Simulation summary

Cd$_3$STe$_2$(010) surface [Imm2], slab thickness = 13.3 Å by DFT-HSE06 → valence band maximum below the vacuum level 5.8 eV
Ti$_3$Ag$_2$Al [P4/mmm] by DFT-PBEsol → mean atomic volume 16 Å^3/atom
NaAuGe [Imm2], neutral vacancy on the Na sublattice (site 2 of 2), 24-site supercell by DFT-r2SCAN → electronic DOS in a window of about ±0.4 eV centered on the Fermi energy 0.327 states/eV per atom
AgCdHgAlTe4 [I-4] by DFT-PBEsol → calculated electronic band gap 0.5 eV
ZrGa2-type TiAl$_2$, Ru-on-Al substitution (site 1 of 3), doped with 6.25% ruthenium by DFT-HSE06 → electronic DOS in a window of about ±0.4 eV centered on the Fermi energy 0.393 states/eV per atom
Y$_5$Co$_2$Si [Fmmm], Ca-on-Y substitution (5-fold site), 1 in every 20 substituted by PET-MAD-S 1.6 (machine-learned potential) → substitution energy 0.5 eV
SrAl$_2$Te$_4$(100) surface [P4/nbm], slab thickness = 12.3 Å by DFT-HSE06 → calculated minimum direct band gap 2.619 eV
alpha-Sn [Fd-3m], substitutional Pb, 1 in every 32 substituted by PET-MAD-S 1.6 (machine-learned potential) → substitution energy 0.3 eV